Calculated properties

| compound | space group | method | shear modulus of elasticity [GPa] | modulus of elasticity in tension [GPa] | negative ratio of transverse to axial strain | mass per unit volume [g/cm³] | B [GPa] | elastic anisotropy index Aᵁ | experimental value |
|---|---|---|---|---|---|---|---|---|---|
| Zr3AsSe3 | I4_132, cubic | r2SCAN | 49.6 | 122 | 0.23 | 6.13 | 74.2 | 0.87 | - |
| Ti2MnSi2 | P4/mbm | r2SCAN | 99.5 | 240 | 0.20 | 4.74 | 135 | 0.94 | - |
| TbIr2Ge2 | P4/nmm, tetragonal | r2SCAN | 53.1 | 145 | 0.36 | 12.9 | 177 | 0.02 | - |
| Rh4CuAl3 | R-3m | r2SCAN | 107 | 275 | 0.29 | 8.85 | 214 | 0.21 | - |
| Mo3PdN | Cmmm, orthorhombic | r2SCAN | 129 | 336 | 0.30 | 10.1 | 282 | 0.19 | - |
| YNi2P2 | I4/mmm | r2SCAN | 91.7 | 230 | 0.25 | 6.40 | 156 | 0.32 | - |
| Ag7Sn | Fm-3m, cubic | r2SCAN | 27.6 | 75.6 | 0.37 | 10.1 | 96.4 | 1.4 | - |
| La3Al4Si6 | P-3m1, trigonal | r2SCAN | 42.8 | 109 | 0.27 | 4.07 | 78.4 | 0.53 | - |
| Hf2TiIn3 | Cmmm, orthorhombic | r2SCAN | 60.3 | 151 | 0.25 | 10 | 102 | 0.54 | - |
| SrLaCu4 | Pmmm, orthorhombic | r2SCAN | 17.5 | 48.0 | 0.37 | 6.25 | 58.9 | 0.14 | - |
| Ag2S | Cmcm | r2SCAN | 9.3 | 25.6 | 0.38 | 6.73 | 24.2 | 2.4 | Ag2S (β, acanthite, P21/c): density 7.326 g/cm³ |
| Sc2TiPt2In3 | Amm2, orthorhombic | r2SCAN | 53.3 | 138 | 0.29 | 9.29 | 110 | 0.18 | - |